First-principles data

Within rVV10, a mercury-for-gallium substitution (HgGa) (site 2 of 3) in monoclinic In3Ga3SeTe5 (Cm) (1 in 9) is found to have a calculated energy gap between occupied and unoccupied states of 0.000 eV.

A gallium-for-zinc substitution (GaZn) (site 2 of 2) in monoclinic HgZnTe2 (P2) (1 in 6) was studied in PBEsol, where its calculated energy gap between occupied and unoccupied states equals 0.000 eV.

Within MS-PBEl, a germanium-for-indium substitution (GeIn) (site 1 of 2) in monoclinic In3GaAl2Sb6 (P2) (1 in 6) is found to have a calculated energy gap between occupied and unoccupied states of 0.000 eV.

Within HSE06, a hafnium-for-tantalum substitution (HfTa) in tetragonal TaAs (I41md) (1 in 18) is found to have a calculated energy gap between occupied and unoccupied states of 0.000 eV.